First-principles data

monoclinic Sr2SiO4, Rh_Sr (17-fold site), 1 in 8 / HSE06 / cell length a 5.630 Å / length of lattice vector b 7.179 Å / length of lattice vector c 10.93 Å / mean nearest-neighbor distance dNN of the dopant site 2.099 Å / per-atom volume change ΔV/V0 -0.811 %